{"compound": "Cr3Si-type Nb3Pt", "measured": "band gap = 0 eV (A15, a metal, no gap)", "method": "GAM", "calculated VBM–CBM gap [eV]": 0.00}
{"compound": "SrPdSi3", "space_group": "I4mm", "system": "(100) face, 8.5 Å film", "method": "DFT (r2SCAN)", "calculated VBM–CBM gap [eV]": 0.00}
{"compound": "IrCo2Ag", "space_group": "R-3m", "system": "(11-20) face, 4.0 Å film", "method": "DFT (r2SCAN)", "calculated VBM–CBM gap [eV]": 0.00}
{"compound": "Au3Cu2", "space_group": "Immm", "system": "(001) face, 7.5 Å film", "method": "hybrid DFT (HSE06)", "calculated VBM–CBM gap [eV]": 0.00}